First-principles data

We ran DFT (PBE) on PdNi3GeSi3 (Pm, #6) and found that its density of states within about 0.2 eV of the Fermi level is 0.302 states/eV per atom. We ran DFT (PBEsol) on TiNbCo4Al2 (P-4m2, #115) ((001)-plane biaxial strain: +1%, cell clamped out of plane) (remark: doubtful: the average over energy may be far from the value at the Fermi level itself, and can even change the other way) and found that its density of states within about 0.2 eV of the Fermi level is 0.912 states/eV per atom. We ran DFT (PBE) on Pd3AgAuIn (P3m1, #156) (using the Pd3AgCuIn cell parameters) and found that its density of states within about 0.2 eV of the Fermi level is 0.357 states/eV per atom. When ZrW2Mo (P2/m, #10) (+4.5% [001]/[010] shear strain) is calculated with DFT (LDA), the density of states within about 0.2 eV of the Fermi level is 0.780 states/eV per atom and the mean Fermi velocity is 4.978 10⁵ m/s. When Sc4YN5 (I4/mmm) is calculated with LDA (VWN), the density of states within about 0.2 eV of the Fermi level is 0.030 states/eV per atom. We ran DFT (PBEsol) on B2 MnNi (Pm-3m) and found that its density of states within about 0.2 eV of the Fermi level is 0.764 states/eV per atom, its mean Fermi velocity is 3.536 10⁵ m/s, its spin polarisation near the Fermi level is -64.16 %, its shear modulus (Hill average) is 50.04 GPa, its Young's modulus (Hill average) is 137.0 GPa and its elastic constant C11 is 188.9 GPa. We ran DFT (PBE) on Nb3W3Al2 (Pmm2) and found that its density of states within about 0.2 eV of the Fermi level is 0.915 states/eV per atom. When CsCl-type RuAl is calculated with DFT (PBEsol), the density of states within about 0.2 eV of the Fermi level is 0.773 states/eV per atom and the mean Fermi velocity is 5.696 10⁵ m/s. We ran DFT (LDA) on Ta2NbSe2Te4 (Cm, #8) ([001] axis strained uniaxially by -0.75%) and found that its density of states within about 0.2 eV of the Fermi level is 0.357 states/eV per atom. We ran DFT (PBEsol) on ordered Zr0.5Ti0.5Si (Pmn21, #31) ([001] axis strained uniaxially by -2%) and found that its density of states within about 0.2 eV of the Fermi level is 0.280 states/eV per atom, its energy relative to the unstrained cell is 6.030 meV/atom and its uniaxial stress, positive in tension is -5.793 GPa. When Si5C4Ge (I-4m2) (+0.5% uniaxial strain along [001]) is calculated with DFT (LDA), the density of states within about 0.2 eV of the Fermi level is 0.137 states/eV per atom. We ran LDA (VWN) on ZnPbS2 (P4mm, #99) (4 GPa) (remark: doubtful) and found that its density of states within about 0.2 eV of the Fermi level is 0.155 states/eV per atom. We ran DFT (PBEsol) on CoAgCu3 (I4mm, #107) (-0.8% isotropic strain within the (001) plane) and found that its density of states within about 0.2 eV of the Fermi level is 0.662 states/eV per atom, its spin polarisation near the Fermi level is -58.69 %, its largest spin moment on one atom is 1.577 μB, its energy relative to the unstrained cell is 0.798 meV/atom and its mean in-plane stress, positive in tension is -1.305 GPa. When W2Nb2C3 (I4/mmm, #139) is calculated with DFT (PBEsol), the density of states within about 0.2 eV of the Fermi level is 0.504 states/eV per atom. We ran DFT (r2SCAN) on BeAl (P-6m2, #187) (6 GPa) and found that its density of states within about 0.2 eV of the Fermi level is 0.364 states/eV per atom and its mean Fermi velocity is 12.36 10⁵ m/s. When CsNS (Amm2, #38) is calculated with DFT (r2SCAN), the density of states within about 0.2 eV of the Fermi level is 0.923 states/eV per atom and the mean Fermi velocity is 2.993 10⁵ m/s. We ran DFT (PBEsol) on VNiSi (F-43m, #216) (+4.5% isotropic strain within the (111) plane) and found that its density of states within about 0.2 eV of the Fermi level is 1.334 states/eV per atom, its mean Fermi velocity is 1.298 10⁵ m/s, its spin polarisation near the Fermi level is 84.11 %, its largest spin moment on one atom is 0.742 μB and its mean in-plane stress, positive in tension is 13.19 GPa. We ran DFT (PBEsol) on HfNbO4 (P-4m2, #115) ([100] axis strained uniaxially by -0.75%) and found that its density of states within about 0.2 eV of the Fermi level is 0.651 states/eV per atom, its energy relative to the unstrained cell is 0.591 meV/atom and its uniaxial stress, positive in tension is -2.236 GPa. When AuIn (P4/mmm) is calculated with DFT (r2SCAN), the density of states within about 0.2 eV of the Fermi level is 0.261 states/eV per atom and the mean Fermi velocity is 13.30 10⁵ m/s. When AuGaTe2 (R-3m, #166) is calculated with DFT (PBE), the density of states within about 0.2 eV of the Fermi level is 0.520 states/eV per atom and the mean Fermi velocity is 8.261 10⁵ m/s. We ran revPBE on PdPt5Ge3 (Amm2, #38) (+1.8% [100]/[001] shear strain) and found that its density of states within about 0.2 eV of the Fermi level is 0.214 states/eV per atom. We ran DFT (r2SCAN) on K2TiMoO6 (P4/mmm, #123) (20 GPa) and found that its density of states within about 0.2 eV of the Fermi level is 0.087 states/eV per atom. We ran DFT (PBEsol) on Pb2Zn2SeTe3 (Pmmm, #47) and found that its density of states within about 0.2 eV of the Fermi level is 0.296 states/eV per atom. We ran DFT (PBEsol) on NbW3 (Cmmm) and found that its density of states within about 0.2 eV of the Fermi level is 0.393 states/eV per atom and its mean Fermi velocity is 7.460 10⁵ m/s.